P on N's site in wurtzite AlN in P63mc (net spin 0 μB at charge +2 and 1 μB at charge +1, in a metastable form at charge +2) was studied in HISS (remark: a lower electronic state was found; one vibration describes it poorly; such barriers missed their lab check, and real ones can be far lower), where its hole capture barrier Eb (classical, CCD, initial charge state q = +1) equals 0.18 eV. Within r2SCAN ΔSCF on r2SCAN+rVV10 geometries, a Si atom (in a molecule with no bond to the surface; bonded to 2 O and 2 C) of intact adsorbed SiMe2(OMe)2 on α-cristobalite SiO2(101) with 4.9 single silanols per nm² (coverage 0.61 per nm²) (remark: its lab check passed, but had no case like this) is found to have a Si 2p3/2 core-level binding energy (CLBE, from the surface's pre-adsorption vacuum level, aligned to one measured peak) of 107.39 eV, a Si 2p3/2 chemical shift referenced to the substrate's own Si 2p3/2 line of -1.25 eV, an initial-state Si 2p3/2 chemical shift referenced to the substrate signal of -1.10 eV and a ΔBE_final(Si 2p3/2) vs. substrate peak of -0.15 eV. An O atom (bonded to 1 H at 0.96 Å and 1 Si at 1.64 Å with an angle of 114°; bonded to the added H; 1.7 Å into the amorphous SiO2 from the interface) at interstitial H (charge 0; spin moment 1 μB; 1.8 Å into the amorphous SiO2 from the interface) in a stack of SiO2 on (1-100)-oriented SiC (4H polytype) was studied in HSE06 ΔSCF (remark: atoms' shifts narrowly missed their lab check; one small model of the interface; the mean of any spin-split line; its carriers may lie in a trap of the stack's own; the H stays a proton, with its electrons on the stack's own atoms), where its O 1s core-level shift with respect to the mean binding energy in the interior of a-SiO2 without the defect equals -0.39 eV. Within HSE06, a near-interface Si-O bond (regular, non-defective) in the SiO2/Si0.75Ge0.25(001) stack, Si0.75Ge0.25 strained to Si (0.8 Å into the amorphous SiO2 from interface 1, total charge 0, reaction: among the atoms of Si-O + HCl, a step that breaks Cl-H and forms Si-Cl and O-H) (remark: one path at one site in one model; a more direct path may be much lower; not checked against measurements) is found to have a ΔETS vs. neutral site + HCl(g) of 2.10 eV. Within r2SCAN with half a core hole, an O atom (neighbours Ga at 1.94 Å (which has 4 O), Zn at 2.06 Å (4 O), In at 2.20 Å (5 O), In at 2.40 Å (5 O); 2.63 Å from the defect) at an O vacancy (charge +2; the missing O was bonded to 3 In; nearest metals In at 2.2 Å, In at 2.5 Å, In at 3.1 Å, Ga at 3.5 Å and In at 3.5 Å) in amorphous In-Ga-Zn oxide (In:Ga:Zn = 3:1:1) (1 eV broadening, energy scale calibrated to ZnO's measured peak) (remark: not checked against measurements; a learned potential made the glass) is found to have an oxygen K-edge photoabsorption cross section at peak 1 of 2 of 1.13 Mb and an O K-edge XAS peak cross-section (peak 2 of 2) of 0.77 Mb. Within r2SCAN+rVV10, the reaction ZrI2* + F* + SiI4(g) → ZrI3* + SiFI3(g) at a top Zr atom (originally bonded to 6 F) on amorphous ZrF4 (1.39 nm² cell) (remark: not checked against measurements; one site of one small amorphous model) is found to have a ΔE of ligand uptake of 0.19 eV. Within r2SCAN on HSE06 geometries, a Be substitutional in cubic diamond (C) (charge 0, spin 1, about Cs symmetry, nucleus: C with 4 C at 1.53 to 1.55 Å, 2.41 Å from the atom with the most spin, mean of 6 alike) (remark: in a test radical the isotropic part was over 25% off the all-electron value) is found to have a carbon-13 contact hyperfine coupling of 10.0 MHz and a ¹³C anisotropic hyperfine parameter b (A∥ = a + 2b) of 2.70 MHz. AlH(CH3)2 on the CO-modified RuAl(100) slab (aluminum termination, initial CO surface density 11.2 per nm²) (1.07 nm² surface supercell) was studied in r2SCAN+rVV10//rev-vdW-DF2 (remark: the same calculation in rev-vdW-DF2 missed its lab check on clean surfaces; an adsorbed state may be short-lived), where its adsorption energy ΔE_ads (exothermic negative) equals -0.33 eV. Ba incorporated on the In sublattice in cubic In2O3 (In(S6) site, q = -1, without phonon-carrier scattering, n_def = 1e20 cm⁻³) was studied in PBEsol (partly with r2SCAN force constants) + T-matrix and Boltzmann transport (remark: the same calculation in r2SCAN missed its lab check on dopants that give free carriers; the defect's scattering is probably a little low; rough, as an atom is too loosely held to be harmonic), where its lattice thermal conductivity at 300 K with a boundary scattering length of 20 nm equals 3.20 W m⁻¹ K⁻¹, its lattice thermal conductivity at 300 K with a boundary scattering length of 100 nm equals 4.89 W m⁻¹ K⁻¹ and its lattice thermal conductivity at 300 K with a boundary scattering length of 1000 nm equals 7.31 W m⁻¹ K⁻¹. The reaction PH3(g) + Cl* → PH2* + HCl(g) (exchange with a surface group; the molecule's H atom bonds to the surface group's Cl atom, and the rest of the molecule stays on the surface) at a surface Al atom on AlSb (110) surface, otherwise clean (Sb-H at a neighbouring site, 1.61 nm² periodic surface cell) was studied in ωB97M-V//r2SCAN+rVV10 (remark: not checked against measurements), where its adsorption energy before reaction (negative if bound) equals -1.14 eV and its energy of the separated products relative to the separated reactants equals 1.14 eV. Within BEEF-vdW + harmonic transition-state theory on rescaled rev-vdW-DF2 geometries and vibrations, inward diffusion of N at the Mo(111) surface (the most weakly bound atom of an adsorbed layer of 5.8 N atoms/nm² (3 per cell), with the others left on the surface, from its most stable site up to 2.15 Å deep to that 2.15 to 4.3 Å deep) (remark: not checked against measurements) is found to have a log10 of the rate coefficient in 1/s at 200 °C of -2.7, a log10 of the rate coefficient in 1/s at 300 °C of 0.0 and a log10 of the rate coefficient in 1/s at 400 °C of 2.0. Within LAK on r2SCAN geometries, a Ga atom (bonded to 4 O; 2.97 Å from the defect) at interstitial H (charge -1; as a hydroxyl; nearest metals Zn at 2.4 Å, Zn at 2.5 Å, Ga at 2.5 Å, In at 2.8 Å and Ga at 3.0 Å) in non-crystalline In–Ga–Zn oxide with [In]:[Ga]:[Zn] = 2:1:3 (remark: such values missed their lab check; a learned potential made the glass; metals trap two of the electrons, and in HSE06 such forms are almost never as stable as charge +1; includes a lasting rearrangement of the glass) is found to have a ⁷¹Ga NMR quadrupolar coupling parameter C_Q of 13.9 MHz. F at an interstitial site in CoSi2 in Fm-3m (energetically most favorable site, gaseous F2 as the F reservoir) was studied in r2SCAN+rVV10 on rescaled r2SCAN geometries (remark: not checked against measurements), where its solution energy E_sol excluding zero-point energy equals -0.80 eV and its dissolution energy with r2SCAN zero-point correction equals -0.78 eV. A Nb atom (bonded to 5 F, and to Cu of the surface) of intact adsorbed NbF5 on clean (111) surface of copper (surface coverage 1.14 nm⁻²) was studied in PBEsol ΔSCF on r2SCAN+rVV10 geometries (remark: its lab check passed, but had no case like this; its calibration, in a metal, may not carry over; less sure for a transition metal in a compound), where its Nb 3d5/2 core-level binding energy relative to EF (calibrated against one experimental peak) equals 206.81 eV. The recoil ejection of GeHSiF3 from the surface of (2×1)-reconstructed Si0.5Ge0.5(100) surface with one H bonded to each dimer atom and 3.3 HF per nm² added afterward (recoil: 6.279 eV to whole GeHSiF3, direction: outward normal, Ge-Ge bonds to surface: 2, depth of group's Ge below highest atom: 3.13 Å, cell: 1.22 nm², temperature: 0 K, one trajectory) was studied in r2SCAN molecular dynamics, where its change in GeHSiF3 height from 0 to 19.3 fs equals 0.520 Å, its change in GeHSiF3 height from 0 to 40.3 fs equals 1.03 Å, its change in GeHSiF3 height from 0 to 64.3 fs equals 1.51 Å, its change in GeHSiF3 height from 0 to 95.8 fs equals 2.00 Å, its change in GeHSiF3 height from 0 to 143.8 fs equals 2.50 Å and its change in GeHSiF3 height from 0 to 224.8 fs equals 3.01 Å. Migration of the Ta interstitial in NNb2 in P-31m was studied in PBEsol on r2SCAN geometries (remark: not checked against measurements; a lower, disordered structure isn't counted), where its E_int − E_min, with E_int for the true interstitial and E_min for the lowest-energy form, on a host site equals 0.35 eV.